Hf2FeTe [P63/mmc] by DFT-r2SCAN => formation energy from the elements -0.23 eV per atom
CeRh4B4 [P42/nmc] by PBEsol, at 300 K with vibrations => V(300 K) from PBEsol including phonons 11.71 Å3/atom
CsBO₃H₂ [#35] by DFT-r2SCAN => average volume per atom 14.3 Å3/atom
Sn₃Ba [#194] by r²SCAN+rVV10 => hyperbolic bandwidth 0.43 eV, chroma in the L*a*b* color space 4, perceptual lightness L* 81, a* (+ red, − green) 4, colour coordinate b* -1, smallest principal value of ħω_p 2.77 eV